Relaxed structures from a DFT study of interstitial Pd in Al4Sb3As (P-43m)

They can include metastable forms and reference structures, such as a clean host or a free molecule. Learned potentials proposed many of the starting structures, and made any amorphous part.

A periodic cell (Al24As6PdSb18, charge +3, net moment 1 μB), relaxed in DD-RSH-CAM:
49
Lattice="-6.0351 -6.0351 6.0351 -6.0351 6.0351 6.0351 -6.0351 0 -12.0703" pbc="T T T"
Sb -9.039 -0.029 -9.031
Al -7.516 1.426 -7.445
As -6.013 0.006 -6.073
Sb -9.095 -3.053 -5.978
Sb -9.063 3.013 -6.003
Al -10.755 -4.662 -4.637
Al -7.397 -1.422 -4.63
Al -10.669 1.425 -4.611
Al -4.592 1.433 -4.629
Sb -3.003 -0.007 -3.078
Sb -12.107 -3.042 -3.014
Pd -9.028 -3.027 -3.025
Sb -15.078 -0.006 -2.98
Sb -9.041 -0.043 -3.026
Sb -12.068 3.014 -3.011
Al -10.68 -1.428 -1.423
Al -4.551 -1.406 -1.447
Al -13.489 1.435 -1.428
Al -7.412 1.425 -1.441
Al -10.625 4.585 -1.449
Sb -8.983 -3.053 -0.075
Sb -9.017 3.013 -0.051
As -12.066 0.003 0.014
As -5.974 0.015 -0.007
Al -13.486 -1.452 1.433
Al -7.399 -1.409 1.422
Al -10.562 1.423 1.391
Al -7.45 4.563 1.424
Al -4.555 1.45 1.466
Sb -12.044 -3.027 2.992
Sb -6.021 -3.05 3.008
Sb -9.038 -0.029 2.979
Sb -15.077 0.054 3.003
Sb -12.003 3.001 2.987
Sb -6.022 3.003 3.007
Al -7.496 -4.601 4.561
Al -10.572 -1.483 4.571
Al -4.645 -1.408 4.597
Al -13.361 1.379 4.612
Al -7.489 1.452 4.551
Al -4.589 4.563 4.588
Sb -9.017 -3.041 6.044
As -6.071 0.016 6.024
Sb -9.065 2.995 6.007
As -6.091 5.973 5.991
As -11.988 -0.059 6.053
Al -7.49 -1.409 7.468
Al -10.583 1.434 7.49
Al -7.503 4.553 7.478

A periodic cell (Al24As6PdSb18, charge +2), relaxed in DD-RSH-CAM:
49
Lattice="-6.0351 -6.0351 6.0351 -6.0351 6.0351 6.0351 -6.0351 0 -12.0703" pbc="T T T"
Sb -9.072 -0.048 -9.022
Al -7.568 1.422 -7.443
As -6.03 0.009 -6.076
Sb -9.092 3.012 -5.982
Sb -9.096 -3.044 -5.938
Al -4.576 1.437 -4.658
Al -10.779 -4.608 -4.571
Al -7.351 -1.463 -4.594
Al -10.677 1.406 -4.584
Al -13.528 4.558 -4.571
Sb -2.979 0.014 -3.091
Sb -12.217 -3.031 -2.997
Pd -8.998 -3.019 -3.023
Sb -9.041 -0.078 -3.027
Sb -15.104 0.014 -2.965
Sb -12.069 3.009 -2.984
Al -10.724 -1.475 -1.465
Al -4.496 -1.42 -1.466
Al -7.404 1.405 -1.468
Al -13.503 1.436 -1.398
Al -10.613 4.597 -1.444
Sb -8.981 -3.041 -0.113
Sb -8.991 3.011 -0.073
As -12.048 0.003 0.014
As -5.957 -0.002 -0.029
Al -13.5 -1.44 1.425
Al -7.394 -1.429 1.394
Al -10.513 1.416 1.384
Al -7.441 4.567 1.412
Al -4.562 1.443 1.465
Sb -12.046 -3.032 2.963
Sb -6.022 -3.043 3.008
Sb -9.011 -0.047 2.971
Sb -15.078 0.07 3.003
Sb -11.898 3.004 2.973
Sb -6.023 3.011 3.007
Al -7.491 -4.592 4.567
Al -10.586 -1.482 4.55
Al -4.648 -1.43 4.626
Al -13.336 1.423 4.551
Al -7.483 1.444 4.552
Al -4.604 4.568 4.602
Sb -9.049 -3.037 6.027
As -11.994 -0.037 6.026
As -6.089 -0.001 6.045
Sb -9.032 2.999 6.023
As -6.085 6 6.022
Al -7.549 -1.419 7.482
Al -10.588 1.445 7.484

A periodic cell (Al24As6PdSb18), relaxed in DD-RSH-CAM with forces of up to 0.13 eV/Å left:
49
Lattice="-6.0351 -6.0351 6.0351 -6.0351 6.0351 6.0351 -6.0351 0 -12.0703" pbc="T T T"
Al -10.61 -1.462 -7.468
Al -7.487 1.452 -7.511
Sb -9.081 3.004 -6.069
Sb -9.038 -3.036 -6.018
As -12.067 -0.008 -6.031
As -6.055 0.019 -6.04
Al -10.662 -4.592 -4.606
Al -7.494 -1.419 -4.589
Al -4.578 1.446 -4.596
Al -10.64 1.456 -4.586
Sb -12.084 -3.007 -3.039
Sb -5.971 -2.871 -3.001
Sb -9.068 0.014 -3.022
Sb -3.013 0.01 -3.014
Sb -12.089 3.021 -3.02
Sb -6.028 3.008 -3.034
Al -10.577 -1.502 -1.472
Al -13.536 1.439 -1.482
Al -7.467 1.441 -1.471
Al -4.525 -1.41 -1.361
Al -10.669 4.533 -1.378
As -12.049 -0.022 -0.106
Sb -9.02 -3.039 -0.005
As -6.031 0.019 0.02
As -0.027 0.006 -0.025
Sb -9.009 3.013 0.004
Al -13.553 -1.504 1.425
Al -10.563 1.466 1.443
Al -7.467 -1.461 1.451
Al -1.45 -1.439 1.45
Al -4.58 1.47 1.459
Al -7.469 4.601 1.459
Pd -12.822 0.754 2.213
Sb -6.028 -3.013 3.025
Sb -15.236 -0.059 3.028
Sb -9.024 -0.002 3.016
Sb -3.03 -0.006 3.016
Sb -6.041 3.019 3.021
Al -7.488 -4.564 4.579
Al -10.632 -1.435 4.57
Al -13.512 1.44 4.555
Al -7.467 1.441 4.589
Sb -9.066 -3.006 6.022
As -12.071 0.008 6.035
Sb -9.027 2.989 6.064
Al -7.501 -1.445 7.472
Al -10.635 1.449 7.488
Sb -9.073 -0.012 9.035
Al -10.633 -1.441 10.609

A periodic cell (Al24As6PdSb18, charge +1, atomic moments summing to 0.6 μB), relaxed in r2SCAN+rVV10 with forces of up to 0.12 eV/Å left:
49
Lattice="-6.0351 -6.0351 6.0351 -6.0351 6.0351 6.0351 -6.0351 0 -12.0703" pbc="T T T"
Al -7.559 1.435 -7.454
Sb -9.087 -3.034 -5.991
As -6.056 -0.006 -6.04
Sb -9.09 3.025 -5.997
Al -10.728 -4.577 -4.564
Al -7.423 -1.484 -4.566
Al -10.67 1.434 -4.584
Al -4.594 1.439 -4.626
Sb -2.994 0.025 -3.054
Sb -12.198 -3.013 -3.001
Pd -9.056 -3.028 -3.012
Sb -15.113 0.021 -2.982
Sb -9.05 -0.024 -3.027
Sb -12.077 3.023 -2.988
Al -10.681 -1.467 -1.472
Al -4.529 -1.418 -1.455
Al -7.44 1.43 -1.455
Al -13.511 1.441 -1.414
Al -10.637 4.606 -1.425
Sb -9.023 -3.03 -0.053
As -12.056 0.002 0.005
As -5.997 0.004 -0.017
As -0.04 -0.008 0.009
Sb -9.02 3.021 -0.045
Al -13.511 -1.431 1.432
Al -7.435 -1.434 1.41
Al -10.55 1.425 1.405
Al -7.466 4.589 1.425
Al -1.461 -1.461 1.463
Al -4.585 1.453 1.459
Sb -12.064 -3.019 2.986
Sb -6.035 -3.02 3.017
Sb -15.094 0.037 3.016
Sb -9.025 -0.026 2.994
Sb -3.047 -0.025 3.034
Sb -11.941 3.007 2.999
Sb -6.04 3.025 3.014
Al -7.49 -4.577 4.585
Al -10.613 -1.456 4.566
Al -4.631 -1.43 4.622
Al -13.418 1.449 4.563
Al -7.486 1.451 4.572
Al -4.612 4.59 4.604
Sb -9.069 -3.019 6.028
As -12.038 -0.012 6.028
As -6.073 0.004 6.048
Sb -9.045 3.014 6.032
Al -7.546 -1.418 7.482
Al -10.618 1.457 7.485
